With r2SCAN, we obtain for Mo3B2 (1 1 1) [P4/mbm] a work function of 4.78 eV. Calculations on Pt2Te3 [R-3m] with optB86b-vdW yield a magnetic moment of 0.00 μB/atom. Calculations on CuAuSn (1 1 0) [I4/mmm] with r2SCAN+rVV10 yield a work function of 4.54 eV. With derived from the RPA on the volume (on r2SCAN's orbitals), we obtain for Fe5Ni7 [P4/mmm] a density by the RPA of 8.38 g/cm³. Calculations on Hf3Si2 [P4/mbm] with revTPSS yield a volume of 17.6 Å³/atom. With r2SCAN, we obtain for chalcopyrite BeGeP2 a volume of 17.5 Å³/atom. Calculations on the (31-2) surface of Mg4ZnO5 [C2/m] with r2SCAN yield an ionization potential of 5.20 eV. Calculations on ZrTi2O6 (1 1 0) [P1] with r2SCAN+U yield a surface energy of 1.29 J/m2.